{"compound": "cubic FeSi", "space_group": "Pm-3m, #221", "method": "DFT-PBEsol", "remark": "doubtful", "density of states within about 0.2 eV of the Fermi level [states/eV per atom]": 0.217}